{"compound": "one Au atom on substrate-free monolayer 1H-WS2 with a W-centred vacancy including three of its first-shell S atoms (cut from the top face)", "method": "rev-vdW-DF2 on r²SCAN+rVV10 geometries", "remark": "not checked against measurements; leaving the opening costs more", "permeation barrier across the sheet, referenced to the lowest-energy site [eV]": 0.57}
{"compound": "amorphous HfO2 with 6.7 OH per nm²", "system": "reaction O-H* + butanal → O-(butanal·H)*, 1.19 nm² cell", "method": "optB88-vdW//r²SCAN+rVV10", "remark": "not checked against measurements; includes a surface proton's move; one patch of a glass that a learned potential made; other bonds change too", "reaction energy to the adsorbed products, relative to the separated reactants [eV]": -0.62}
{"compound": "gas-phase reaction [Ga(NCO)3]2 → 2 Ga(NCO)3", "method": "a collision-limit estimate on r²SCAN-D4//PBE0-D3(BJ)", "remark": "not checked against measurements", "upper limit of log10 k∞ (k∞ in s⁻¹) at 200 °C": 1.7, "upper limit of log10 k∞ (k∞ in s⁻¹) at 300 °C": 4.7, "upper limit of log10 k∞ (k∞ in s⁻¹) at 400 °C": 6.7}
{"compound": "ZnInGaO4", "space_group": "R3m", "system": "P on In's site", "method": "r²SCAN with HSE06 band edges + a hydrogenic model with r²SCAN's band mass", "remark": "the host's gap may be too narrow", "(2+/+) defect level above the top of the valence band [eV]": 2.92, "(2+/+) defect level below the bottom of the conduction band [eV]": 0.11, "(+/0) defect level above the top of the valence band [eV]": 3.00, "(+/0) defect level below the bottom of the conduction band [eV]": 0.03}
{"compound": "isolated neutral Y–Ru atom pair", "system": "lowest state found, head-on (180° c.m. scattering), c.m. energies", "method": "scalar-relativistic PBE0", "remark": "not checked against measurements", "r_min at 1 eV [Å]": 1.657, "r_min at 3 eV [Å]": 1.607, "r_min at 10 eV [Å]": 1.495, "r_min at 30 eV [Å]": 1.335, "r_min at 100 eV [Å]": 1.115, "r_min at 300 eV [Å]": 0.903}
{"compound": "rock salt GaN with Mg on 12.5% of the cation sites and compensating vacancies on 4.17% of the N sites", "system": "stress-free, one quasi-random Ga42Mg6N46 cell", "method": "r²SCAN+rVV10", "remark": "not checked against measurements", "cell length a [Å]": 4.239}
{"compound": "gaseous CBr⁻", "system": "triplet, anion of: bromomethylidyne radical", "method": "ωB97X-D3(BJ)", "ZPE correction [eV]": 0.026, "harmonic vibrational frequency [cm^-1]": 426}
{"compound": "H3O⁺-mediated Si–N hydrolysis in the SiN_x cluster model Si(NHSiH3)(OH)2-NHSiH3 in aqueous acid", "system": "associative pathway, 3 additional explicit waters, etchant concentration 1 mol/L", "method": "ωB97M-V/SMD//B3LYP-D4", "remark": "this method missed its lab check; no saddle was found, so a constrained structure stands in for it", "electronic energy of TS4 (Si–N bond cleavage) relative to the separated reactants [kJ mol⁻¹]": -58.4}
{"compound": "Ni3 cluster on Al(111)", "system": "most stable cluster geometry obtained, surface reaction not included", "method": "r²SCAN+rVV10", "remark": "this method missed its lab check; rests on an intact structure that is metastable against reacting with the surface", "energy gain per atom on clustering of isolated adatoms (positive if clustering is favorable) [eV]": 0.41, "ΔE for detaching one adatom to infinite separation on the surface [eV]": 0.76, "excess energy per atom relative to the bulk metal [eV]": 0.58, "average binding energy per atom of the supported cluster, free-atom reference (positive = bound) [eV]": 4.27}
{"compound": "V_O filled by one H in amorphous Ga-Zn-O, Ga:Zn = 5:1", "system": "charge state +1, H bonded to two Ga atoms (1.74 and 1.78 Å), closest O 2.43 Å away from H", "method": "DFT-r2SCAN", "remark": "a learned potential made the glass; this method's wavenumbers just missed their lab check", "highest hydrogen mode frequency, harmonic [cm^-1]": 1474, "q_Bader(H) [e]": -0.49}
{"compound": "Co(tmeda) adsorbed on Si-terminated CoSi2(111)", "system": "tmeda: tetramethylethylenediamine", "method": "rev-vdW-DF2", "minimum bond length from adsorbed-species cobalt to surface silicon [Å]": 2.29, "shortest bond from adsorbate Co to surface Co [Å]": 2.57, "minimum bond length from adsorbed-species nitrogen to surface silicon [Å]": 2.33, "longest carbon-nitrogen bond length in the adsorbate [Å]": 1.50, "r(C–C) within the adsorbate [Å]": 1.53, "adsorbate Co–N bond length [Å]": 2.08}
{"compound": "N* on W(110)", "system": "N coverage 1.8 atoms/nm², lowest-energy site", "method": "RPBE on rescaled rev-vdW-DF2 geometries", "remark": "the same calculation in rev-vdW-DF2 missed its lab check on pure metals", "E_ads(N) vs. NH3(g) − 3/2 H2(g) (exothermic if < 0) [eV]": -0.75}
{"compound": "C on B's site beside P on N's site in free-standing monolayer h-BN", "method": "r²SCAN+rVV10", "thermodynamically stable charge state with the Fermi level at mid-gap [e]": 0.00}
{"compound": "the gas-phase dissociative electron attachment e⁻ + GeH3I → GeH3 + I⁻", "method": "B2GP-PLYP-D3(BJ)//ωB97X-D3(BJ)", "remark": "not checked against measurements", "reaction threshold energy from thermochemistry at 0 K [eV]": -0.06}
{"compound": "interstitial O in amorphous In-Zn-O with an In/Zn atomic ratio of 2/1", "system": "at a site where it rests at charge 0 as a peroxide ion, with O bonded to Zn at 2.02 Å, In at 2.31 Å, and O bonded to In at 2.12 Å, Zn at 2.15 Å, Zn at 2.16 Å", "method": "DFT-r2SCAN", "remark": "a learned potential made the glass; not checked against measurements, and a related check on crystals missed; a single hole may be bound too weakly; one site in one model; a lower form of another sort isn't counted", "(0/-) defect level below the bottom of the conduction band [eV]": 0.09, "(-/2-) defect level below the bottom of the conduction band [eV]": 0.64, "(0/-) defect level above the top of the valence band [eV]": 0.69, "(-/2-) defect level above the top of the valence band [eV]": 0.14}
{"compound": "a-SiO2 with a surface OH coverage of 4.1 per nm²", "system": "reaction O-[C3H9Si]* + RuCp2 → O-Ru(C5H5)* + [C3H9Si]C5H5 (RuCp2 = bis(cyclopentadienyl)ruthenium) at a full inhibitor layer of (dimethylamino)trimethylsilane (bound by SiMe3(NMe2) + H* → SiC3H9* + C2H7N; 2.8 per nm²), simulation cell cross-section 1.45 nm²", "method": "r²SCAN+rVV10", "remark": "one patch of a glass that a learned potential made; the slab has a lower form", "Bader charge of the reacting O atom at the transition state [e]": -1.60, "Bader charge of the reacting Si atom at the transition state [e]": 2.84, "Bader charge of the reacting Ru atom at the transition state [e]": 0.78, "Bader charge of the reacting C atom at the transition state [e]": -0.25}